| Compound | Space group | System | Method | Lattice constant a [Å] | Lattice constant b [Å] | Cell length c [Å] | avg. dopant–NN distance (16 neighbors) [Å] | Change in average atomic volume [%] |
|---|---|---|---|---|---|---|---|---|
| Y7Ga3N2 | P2/m | Al_Ga (16-fold site), sublattice concentration 1/6 | r²SCAN | 4.763 | 4.629 | 12.16 | 3.532 | 0.174 |